First-principles data

AgHS [Ama2]
functional: DFT (PBEsol)
remark: doubtful: it relaxed to a cell whose proportions differ from the given one's by over 8%
atomic volume: 16.6 Å³/atom

CuSr2 [C2/m]
functional: DFT (r2SCAN)
shortest interatomic contact: 2.465 angstrom